Computed values

r²SCAN predicts that HfMnFeAl (F-43m) (remark: the magnetic order is undecided) has a total magnetic moment per atom of 1.01 Bohr magnetons per atom. r²SCAN predicts that Sr3H5 (P63/mcm, hexagonal) (ISPIN = 1) has a volume of 16.0 Å³/atom. derived from G0W0 with the Wannier-Mott model (from r2SCAN) predicts that ZnKP (P63/mmc, hexagonal) has a calculated absolute difference between the optical band gap and 3.1 eV of 1.25 eV. PBEsol+DMFT at 600 K with a fixed double counting, paramagnetic gives Fe3Mn5Hf4 (Amm2, orthorhombic) (double counting: fixed, kelvin: 600) an energy gap from paramagnetic DMFT of 0.0 eV, an effective mass enhancement from dynamical mean-field theory of 2.3, a Sommerfeld coefficient γ per formula unit from DMFT of 137.0 mJ/(mol K²), a maximum persistent local magnetic moment along one axis in the paramagnetic state (DMFT) of 1.3 Bohr magnetons and a largest single-axis instantaneous local moment from dynamical mean-field theory of 2.46 Bohr magnetons. BEEF-vdW predicts that YB2C2 (P4/mbm, tetragonal) (compare: mixture) has a BEEF-vdW formation energy of -0.448 eV per atom, a BEEF-vdW ensemble spread in E_form of 0.121 eV per atom, a spread in the energy relative to the mixture of competing phases of 39 meV/atom and a proportion of ensemble members predicting it to be more stable than the competing-phase mixture of 67 %. HSE gives BeMgTe2 (I-42d, tetragonal) a calculated energy band gap of 2.86 eV. r2SCAN+U gives Mn2Li2O5 (C2/m, monoclinic) a ΔE_f of -2.08 eV per atom. r²SCAN predicts that VCsN2 (Cmce, orthorhombic) has a ΔE_f of -0.94 eV per atom. r2SCAN+rVV10 predicts that CsK2Sb (Fm-3m) has a ΔE_f of -0.59 eV per atom. r²SCAN gives Li4SiBr8 (P-42m, tetragonal) a density of 3.34 g/cm³ and a cohesive energy per atom of 3.05 eV per atom. r2SCAN+U gives Mn2V4O13 (C2/m) a calculated energy band gap of 0.55 eV. r2SCAN+rVV10 gives ZnNi2Th4Y2 (Immm, orthorhombic) (remark: the magnetic order is undecided) a total magnetic moment per atom of 0.17 Bohr magnetons per atom.